HgBa<sub>2</sub>As<sub>2</sub> (#72) by r²SCAN+rVV10 => calculated density 6.36 g/cm^3, signed distance to the hull of all other phases (positive above) 52 meV per atom, cohesive energy of the solid 3.30 eV per atom
WTl<sub>2</sub>O<sub>4</sub> (#12) by DFT (r2SCAN) => calculated density 7.88 g/cm^3, cohesive energy of the solid 5.11 eV per atom; vs expt.: WTl2O4 (hexagonal): density 7.854 g/cm³